Relaxed structures from a DFT study of the gas-phase ligand exchange Mo(CH2CHCH2)Cp(CO)2 + Al(CH3)3 → Mo(CH3)Cp(CO)2 + Al(CH2CHCH2)(CH3)2

They can include metastable forms and fragments. Learned potentials proposed many of the starting structures.

The reactants' complex (1 Al, 13 C, 19 H, 1 Mo and 2 O atoms, singlet), relaxed in ωB97X-D3(BJ):
36
pbc="F F F"
Mo -0.187 -1.795 0.615
C -1.823 -0.342 -0.115
H -2.074 -0.508 -1.165
H -2.681 -0.182 0.545
C -0.608 0.309 0.207
H -0.522 0.908 1.115
C 0.556 0.023 -0.572
H 1.521 0.421 -0.245
H 0.464 -0.161 -1.645
C 1.448 -2.439 2.144
H 2.473 -2.644 1.837
C 0.371 -3.379 2.168
H 0.434 -4.433 1.904
C -0.787 -2.705 2.669
H -1.767 -3.151 2.835
C -0.425 -1.36 2.942
H -1.087 -0.585 3.327
C 0.951 -1.196 2.618
H 1.523 -0.272 2.706
C -1.587 -2.822 -0.277
O -2.415 -3.447 -0.779
C 0.851 -2.526 -0.874
O 1.478 -2.972 -1.731
Al 0.278 2.476 -1.452
C 1.942 2.308 -2.483
H 2.83 2.141 -1.85
H 1.906 1.498 -3.231
H 2.127 3.244 -3.043
C 0.369 3.435 0.264
H -0.589 3.45 0.812
H 0.651 4.489 0.089
H 1.139 3.021 0.939
C -1.428 2.315 -2.408
H -1.467 1.416 -3.048
H -2.301 2.285 -1.735
H -1.567 3.18 -3.081

An intermediate (1 Al, 13 C, 19 H, 1 Mo and 2 O atoms, singlet), relaxed in ωB97X-D3(BJ):
36
pbc="F F F"
Mo 0.718 -0.335 -0.982
C -0.094 1.488 0.333
H 0.507 2.062 -0.382
H 0.378 1.633 1.318
C -1.475 2.089 0.312
H -1.963 2.127 -0.668
C -2.155 2.539 1.374
H -1.727 2.523 2.38
H -3.166 2.941 1.263
C 2.715 0.996 -1.172
H 2.893 1.89 -0.576
C 2.008 0.938 -2.411
H 1.608 1.79 -2.96
C 1.995 -0.426 -2.845
H 1.6 -0.797 -3.789
C 2.661 -1.203 -1.845
H 2.842 -2.277 -1.882
C 3.11 -0.313 -0.824
H 3.643 -0.596 0.083
C -0.864 0.165 -2.03
O -1.755 0.42 -2.713
C -0.136 -2.057 -1.341
O -0.598 -3.082 -1.587
Al -1.017 -0.36 1.055
C -0.99 -0.088 3.012
H -1.942 0.338 3.368
H -0.887 -1.07 3.51
H -0.175 0.548 3.399
C 0.907 -1.457 1.049
H 1.679 -2.144 0.683
H 0.176 -2.154 1.506
H 1.342 -0.868 1.87
C -2.696 -1.178 0.451
H -3.024 -0.876 -0.555
H -3.507 -0.927 1.155
H -2.613 -2.28 0.44
